Simulation summary

Task: estimate the r2SCAN result for the (0001) twin boundary in WC-type TaN (pulled along its normal at 0 K with the lateral lattice held, 16-site bicrystal 2.9 Å across at its narrowest with boundaries 11 Å apart) (remark: not checked against measurements).
Answer: (σ_max − σ_max,bulk)/σ_max,bulk, bulk pulled the same way in its primitive cell -27.5 %